First-principles data

Compound & Space group & Functional & Result \\
\hline
Au$_{9}$Ca$_{3}$In$_{2}$ & Immm & DFT-r2SCAN & unscreened plasma energy of free electrons 4.72 eV; least unscreened plasma energy over polarisations 4.34 eV; plasmonic quality −ε1/ε2 at 633 nm 1.1; sunlight absorbed by an opaque piece 28 %; daylight through a 10 nm film 33 %; width of hyperbolic range 0.00 eV \\
Zr4CuO2 & Cmcm & DFT-r2SCAN & unscreened plasma energy of free electrons 3.34 eV; least unscreened plasma energy over polarisations 2.74 eV; lowest plasmon 14.84 eV; sunlight absorbed by an opaque piece 43 %; daylight through a 10 nm film 22 %; width of hyperbolic range 0.00 eV \\
FeTi$_{4}$ & I4/mmm & DFT-r2SCAN & unscreened plasma energy of free electrons 3.38 eV; least unscreened plasma energy over polarisations 2.33 eV; lowest plasmon 9.37 eV; sunlight absorbed by an opaque piece 42 %; daylight through a 10 nm film 18 %; width of hyperbolic range 0.00 eV \\
ordered Mg$_{2.5}$Zn$_{0.5}$Au$_{2}$ & P4/mmm & DFT-r2SCAN & unscreened plasma energy of free electrons 8.07 eV; least unscreened plasma energy over polarisations 7.72 eV; lowest plasmon 8.42 eV; plasmonic quality −ε1/ε2 at 633 nm 2.5; sunlight absorbed by an opaque piece 13 %; daylight through a 10 nm film 23 % \\
Ba$_{2}$Pd$_{3}$Zn & Pmm2 & DFT-r2SCAN & unscreened plasma energy of free electrons 3.76 eV; least unscreened plasma energy over polarisations 2.64 eV; lowest plasmon 6.40 eV; sunlight absorbed by an opaque piece 53 %; daylight through a 10 nm film 34 %; width of hyperbolic range 0.00 eV \\
SmRh4B4 & P42/nmc & DFT-r2SCAN & unscreened plasma energy of free electrons 3.64 eV; least unscreened plasma energy over polarisations 2.84 eV; sunlight absorbed by an opaque piece 43 %; daylight through a 10 nm film 24 %; mean interband ε2 from 800 to 2500 nm 33 \\
Heusler InMgPd$_{2}$ & - & DFT-r2SCAN & unscreened plasma energy of free electrons 8.02 eV; lowest plasmon 12.30 eV; plasmonic quality −ε1/ε2 at 633 nm 2.3; sunlight absorbed by an opaque piece 24 %; daylight through a 10 nm film 61 %; mean interband ε2 from 800 to 2500 nm 2.3 \\
Sr2Mg3Rh2 & C2/m & DFT-r2SCAN & unscreened plasma energy of free electrons 3.79 eV; least unscreened plasma energy over polarisations 3.36 eV; lowest plasmon 6.46 eV; plasmonic quality −ε1/ε2 at 633 nm 0.50; sunlight absorbed by an opaque piece 38 %; daylight through a 10 nm film 37 % \\
La$_{3}$Mg & Pm$\bar{3}$m & DFT-r2SCAN & unscreened plasma energy of free electrons 4.08 eV; least unscreened plasma energy over polarisations 4.00 eV; lowest plasmon 9.59 eV; plasmonic quality −ε1/ε2 at 633 nm 0.83; sunlight absorbed by an opaque piece 30 %; daylight through a 10 nm film 24 % \\
Ag$_{9}$Sc$_{3}$Zn$_{2}$ & Immm & DFT-r2SCAN & unscreened plasma energy of free electrons 4.27 eV; least unscreened plasma energy over polarisations 3.83 eV; lowest plasmon 9.99 eV; plasmonic quality −ε1/ε2 at 633 nm 0.81; sunlight absorbed by an opaque piece 32 %; daylight through a 10 nm film 38 % \\
CoHfZn$_{3}$ & P2$_{1}$/m & DFT-r2SCAN & unscreened plasma energy of free electrons 3.46 eV; least unscreened plasma energy over polarisations 3.11 eV; lowest plasmon 15.33 eV; plasmonic quality −ε1/ε2 at 633 nm 0.05; sunlight absorbed by an opaque piece 39 %; daylight through a 10 nm film 19 % \\
Ge$_{3}$La$_{2}$Rh$_{4}$Y & P$\bar{4}$m2 & DFT-r2SCAN & unscreened plasma energy of free electrons 3.22 eV; least unscreened plasma energy over polarisations 3.01 eV; lowest plasmon 14.32 eV; sunlight absorbed by an opaque piece 49 %; daylight through a 10 nm film 23 %; width of hyperbolic range 0.00 eV \\
Al$_{3}$Pt$_{2}$Y & C2/m & DFT-r2SCAN & unscreened plasma energy of free electrons 4.14 eV; least unscreened plasma energy over polarisations 3.18 eV; lowest plasmon 16.45 eV; plasmonic quality −ε1/ε2 at 633 nm 0.82; sunlight absorbed by an opaque piece 35 %; daylight through a 10 nm film 40 % \\
Sr3Pt2Al9 & Immm & DFT-r2SCAN & unscreened plasma energy of free electrons 3.65 eV; least unscreened plasma energy over polarisations 2.55 eV; lowest plasmon 13.71 eV; plasmonic quality −ε1/ε2 at 633 nm 0.03; sunlight absorbed by an opaque piece 41 %; daylight through a 10 nm film 26 % \\
Mg6Rh2Ag & P-3m1 & DFT-r2SCAN & unscreened plasma energy of free electrons 5.55 eV; least unscreened plasma energy over polarisations 5.29 eV; lowest plasmon 11.97 eV; plasmonic quality −ε1/ε2 at 633 nm 0.39; sunlight absorbed by an opaque piece 33 %; daylight through a 10 nm film 34 % \\
Pd$_{3}$Sr$_{2}$Zn$_{5}$ & Ibam & DFT-r2SCAN & unscreened plasma energy of free electrons 4.35 eV; least unscreened plasma energy over polarisations 3.86 eV; lowest plasmon 10.80 eV; plasmonic quality −ε1/ε2 at 633 nm 1.2; sunlight absorbed by an opaque piece 28 %; daylight through a 10 nm film 36 % \\
Ag$_{3}$O$_{12}$Pd$_{4}$Y & Im$\bar{3}$ & DFT-r2SCAN & unscreened plasma energy of free electrons 3.14 eV; sunlight absorbed by an opaque piece 56 %; daylight through a 10 nm film 32 %; mean interband ε2 from 800 to 2500 nm 8.5 \\
SrLaCuSi3 & Fmmm & DFT-r2SCAN & unscreened plasma energy of free electrons 2.93 eV; least unscreened plasma energy over polarisations 2.08 eV; lowest plasmon 13.57 eV; sunlight absorbed by an opaque piece 55 %; daylight through a 10 nm film 27 %; width of hyperbolic range 0.00 eV \\
Ca$_{2}$Ga$_{3}$Ir$_{4}$Sn & P$\bar{4}$m2 & DFT-r2SCAN & unscreened plasma energy of free electrons 4.14 eV; least unscreened plasma energy over polarisations 2.90 eV; lowest plasmon 13.43 eV; plasmonic quality −ε1/ε2 at 633 nm 0.16; sunlight absorbed by an opaque piece 39 %; daylight through a 10 nm film 22 % \\
Ni$_{2}$PtSi$_{2}$ & P4/mbm & DFT-r2SCAN & unscreened plasma energy of free electrons 2.75 eV; least unscreened plasma energy over polarisations 2.64 eV; lowest plasmon 21.34 eV; sunlight absorbed by an opaque piece 49 %; daylight through a 10 nm film 24 %; width of hyperbolic range 0.00 eV \\
IrSe$_{4}$Y$_{5}$ & I4/mmm & DFT-r2SCAN & unscreened plasma energy of free electrons 3.37 eV; least unscreened plasma energy over polarisations 1.30 eV; lowest plasmon 15.87 eV; sunlight absorbed by an opaque piece 53 %; daylight through a 10 nm film 61 %; width of hyperbolic range 0.00 eV \\
Y3ScSe4 & Cmmm & DFT-r2SCAN & unscreened plasma energy of free electrons 5.82 eV; lowest plasmon 2.70 eV; width of clear window above plasmon 0.00 eV; plasmonic quality −ε1/ε2 at 633 nm 2.2; sunlight absorbed by an opaque piece 31 %; daylight through a 10 nm film 77 % \\
Sc3Au2Al & P4/mmm & DFT-r2SCAN & unscreened plasma energy of free electrons 4.07 eV; least unscreened plasma energy over polarisations 2.97 eV; lowest plasmon 12.61 eV; plasmonic quality −ε1/ε2 at 633 nm 0.22; sunlight absorbed by an opaque piece 44 %; daylight through a 10 nm film 33 % \\
ZrCuSn & Pnma & DFT-r2SCAN & unscreened plasma energy of free electrons 3.18 eV; least unscreened plasma energy over polarisations 2.66 eV; lowest plasmon 15.59 eV; sunlight absorbed by an opaque piece 50 %; daylight through a 10 nm film 27 %; width of hyperbolic range 0.00 eV \\
AgAlSc & P$\bar{6}$2m & DFT-r2SCAN & unscreened plasma energy of free electrons 2.94 eV; least unscreened plasma energy over polarisations 1.32 eV; lowest plasmon 12.37 eV; plasmonic quality −ε1/ε2 at 633 nm 0.14; sunlight absorbed by an opaque piece 41 %; daylight through a 10 nm film 24 % \\
BaCu$_{2}$Ga$_{4}$Pd & R$\bar{3}$m & DFT-r2SCAN & unscreened plasma energy of free electrons 5.14 eV; least unscreened plasma energy over polarisations 2.17 eV; lowest plasmon 12.08 eV; plasmonic quality −ε1/ε2 at 633 nm 0.07; sunlight absorbed by an opaque piece 38 %; daylight through a 10 nm film 30 % \\
La$_{8}$OP$_{3}$S$_{4}$ & R$\bar{3}$m & r²SCAN+rVV10 & unscreened plasma energy of free electrons 3.56 eV; least unscreened plasma energy over polarisations 3.35 eV; lowest plasmon 1.77 eV; width of clear window above plasmon 0.13 eV; sunlight absorbed by an opaque piece 52 %; daylight through a 10 nm film 80 % \\
Hf4Te5S & C2/m & r²SCAN+rVV10 & unscreened plasma energy of free electrons 2.63 eV; least unscreened plasma energy over polarisations 0.77 eV; lowest plasmon 18.58 eV; sunlight absorbed by an opaque piece 54 %; daylight through a 10 nm film 25 %; width of hyperbolic range 0.39 eV \\
BaMgZn$_{3}$ & P4$_{2}$/mmc & DFT-r2SCAN & unscreened plasma energy of free electrons 4.52 eV; least unscreened plasma energy over polarisations 4.37 eV; lowest plasmon 10.24 eV; plasmonic quality −ε1/ε2 at 633 nm 0.36; sunlight absorbed by an opaque piece 34 %; daylight through a 10 nm film 25 % \\
GePt$_{4}$Si$_{3}$Sr$_{2}$ & P$\bar{4}$m2 & DFT-r2SCAN & unscreened plasma energy of free electrons 4.91 eV; least unscreened plasma energy over polarisations 2.79 eV; lowest plasmon 16.06 eV; plasmonic quality −ε1/ε2 at 633 nm 0.93; sunlight absorbed by an opaque piece 34 %; daylight through a 10 nm film 39 % \\
Ga$_{4}$La$_{2}$MgNi$_{3}$ & P$\bar{4}$m2 & DFT-r2SCAN & unscreened plasma energy of free electrons 3.88 eV; least unscreened plasma energy over polarisations 2.27 eV; lowest plasmon 13.36 eV; plasmonic quality −ε1/ε2 at 633 nm 0.46; sunlight absorbed by an opaque piece 38 %; daylight through a 10 nm film 34 % \\
MoRu & Cmmm & DFT-r2SCAN & unscreened plasma energy of free electrons 5.07 eV; least unscreened plasma energy over polarisations 4.28 eV; lowest plasmon 10.88 eV; sunlight absorbed by an opaque piece 35 %; daylight through a 10 nm film 9 %; width of hyperbolic range 0.00 eV \\